## trigonal Rb₂GeAs₂Se₆ (space group P3̄)
r²SCAN+rVV10 results
mean atomic volume: 28.7 A^3/atom

## MgHf2Ir2 (space group P4/mbm)
r2SCAN meta-GGA results
electron occupation of the 5d subshell per hafnium atom: 3.1
band center ε_5d − EF of occupied Hf states: -2.94 eV
electron occupation of the 5d subshell per iridium atom: 8.0
band center ε_5d − EF of occupied Ir states: -3.14 eV